Calculated properties

With r2SCAN, we obtain for a S dopant on an O site (S_O) in sapphire (Al2O3) (q = +4, S displaced from the lattice site on relaxation, similar to a vacancy–interstitial complex) a minimum sulfur–oxygen separation within the combined coordination environment of S and its starting site of 1.61 Å, a stretching constant k(S–O) for the nearest O among atoms neighboring S or its starting site of 22.1 eV/Å², a S–O distance for the 2nd nearest O atom among the neighbors of S and of its initial site of 1.62 Å, a k_stretch(S–O) for the 2nd nearest O neighbouring S or its starting site of 20.1 eV/Å², a minimum sulfur–aluminum separation within the combined coordination environment of S and its starting site of 2.18 Å and a stretching constant k(S–Al) for the nearest Al among atoms neighboring S or its starting site of 12.8 eV/Å².